{"formula": "Co2NiRuSi8", "sg": "Pmm2", "xc": "GGA-PBE", "enthalpy of formation [eV atom⁻¹]": -0.40}
{"formula": "Ge3O6S", "sg": "Cmcm", "xc": "r2SCAN+rVV10", "enthalpy of formation [eV atom⁻¹]": -1.27}
{"formula": "CGeSnZr", "sg": "P3m1", "xc": "PET-OMat-S (machine-learned potential)", "enthalpy of formation [eV atom⁻¹]": 0.36}
{"formula": "15R-zinc(II) sulfide", "sg": "R3m", "xc": "GGA-PBE", "enthalpy of formation [eV atom⁻¹]": -0.80, "experimental value": "ZnS (phase not stated): formation enthalpy -206 kJ/mol (298 K)"}